Calculations on an unsupported 12-cation-layer HfO$_2$ ($\bar{1}$01) slab cleaved from the monoclinic P21/c phase (nothing adsorbed on either face) with r2SCAN+rVV10 (remark: not checked against measurements) yield an effective coordination number in cation layer 1 (counted from the surface, mean of both faces) of 5.0, an effective coordination number in cation layer 2 (counted from the surface, mean of both faces) of 6.8, an effective coordination number in cation layer 3 (counted from the surface, mean of both faces) of 6.7, an effective coordination number in cation layer 4 (counted from the surface, mean of both faces) of 6.8, an effective coordination number in cation layer 5 (counted from the surface, mean of both faces) of 6.8 and an effective coordination number in cation layer 6 (counted from the surface, mean of both faces) of 6.8.
With r2SCAN+rVV10, we obtain for a free-standing (110) film of 8 cation layers cut from tetragonal (P42/nmc) ZrO2 (indexed on a 3.6 × 3.6 × 5.2 Å cell, in-plane lattice relaxed, with areas as cut, bare) (remark: not checked against measurements) an effective coordination number in cation layer 1 (counted from the surface, mean of both faces) of 4.8, an effective coordination number in cation layer 2 (counted from the surface, mean of both faces) of 6.3, an effective coordination number in cation layer 3 (counted from the surface, mean of both faces) of 6.95 and an effective coordination number in cation layer 4 (counted from the surface, mean of both faces) of 7.0.
Calculations on a free-standing (112) film of 8 cation layers cut from tetragonal (P42/nmc) Hf0.5Zr0.5O2 (indexed on a 3.6 × 3.6 × 5.2 Å cell, Hf and Zr in alternate planes, at -1.5% biaxial strain, bare) with r2SCAN+rVV10 (remark: not checked against measurements) yield an effective coordination number in cation layer 1 (counted from the face with the higher vacuum level) of 5.5, an effective coordination number in cation layer 2 (counted from the face with the higher vacuum level) of 6.2, an effective coordination number in cation layer 3 (counted from the face with the higher vacuum level) of 7.2, an effective coordination number in cation layer 4 (counted from the face with the higher vacuum level) of 6.4, an effective coordination number in cation layer 5 (counted from the face with the higher vacuum level) of 6.6 and an effective coordination number in cation layer 6 (counted from the face with the higher vacuum level) of 7.0.